DFT results

1. m-zirconium dioxide, pair made of a magnesium atom occupying a zirconium lattice site and a carbon atom occupying an oxygen lattice site, charge +1, spin 1/2, on the O site with 3 Zr at a mean 2.09 Å, about C1 symmetry, nucleus: Zr with 7 O at 2.05 to 2.30 Å, 3.0 Å from the atom with the most spin: PBEsol on HSE06 geometries (remark: this charge is never the stable one) C_Q(⁹¹Zr) -20.8 MHz, site spin magnetisation (Voronoi-cell integration) 0.028 electrons